First-principles data

Compound & Symmetry & System & Method & Remark & Result \\
\hline
YAG garnet & - & As(O) defect, at the chemical-potential limit giving the lowest formation energy, Δμ(As) = 0 eV, Δμ(O) = -4.3 eV (elemental references) & r²SCAN with HSE06 band edges & not checked against measurements & E_f(q = +2, EF = E_VBM) -0.51 eV; E_f(q = +1, EF = E_VBM) 2.18 eV; E_f(q = 0, EF = E_VBM) 5.75 eV; E_f(q = -1, EF = E_VBM) 9.79 eV; formation energy for EF in the middle of the band gap 5.31 eV \\
tantalum hemicarbide & #164 & vacancy-mediated migration of Cu, substitutional on the Ta site, paired with V_Ta & r²SCAN & not checked against measurements; activation energies built on it missed their lab check & in-plane migration barrier, (001) plane 3.41 eV; upper-bound activation energy for migration in three dimensions 3.49 eV; highest saddle-point energy for solute jumps, relative to the most stable solute–vacancy pair 3.07 eV \\